DFT results

Formula; Space group; Theory; ΔHf [eV atom⁻¹]
YCu2O4; C2/c; r2SCAN meta-GGA; -1.91
FeRuO4; P21/c; r²SCAN+U; -1.39